formula & symmetry & method & calculated energy gap [eV] \\
\hline
tetragonal Bi4AlCdSr2 & I-4m2 & LDA & 0.00 \\